{"formula": "alpha-Al₂O₃", "sg": "R3̄c, no. 167", "case": "chlorine-nitrogen pair (ClO–NO), defect charge of 0", "xc": "r²SCAN", "Bader charge of Al (one atom 3.0 Å from the defect's centre) [e]": 2.49, "Bader charge of O (one atom 3.2 Å from the defect's centre) [e]": -1.68, "Bader charge of Al (one atom 3.2 Å from the defect's centre) [e]": 2.49, "Bader charge of O (one atom 3.5 Å from the defect's centre) [e]": -1.67, "Bader charge of O (mean over 2 atoms 3.6 Å from the defect's centre) [e]": -1.67, "Bader charge of O (one atom 4.1 Å from the defect's centre) [e]": -1.67}